BiK2Rb (P-6m2), barium at the potassium position (next to 3 Bi and 6 K), site fraction 1/12
functional: r2SCAN
remark: doubtful: the moment doesn't fit the electron count, so bands are partly filled on this k-mesh
total spin magnetic moment of the cell: 0.750 Bohr magnetons
largest single-site spin moment (m_max): 0.121 Bohr magnetons

MnPdO4, Cl substituting for O (next to 2 Mn and 1 Pd) in a sheet, 1 in 24
functional: r2SCAN
remark: not the ground state
total spin magnetic moment of the cell: 17 Bohr magnetons
largest single-site spin moment (m_max): 2.698 Bohr magnetons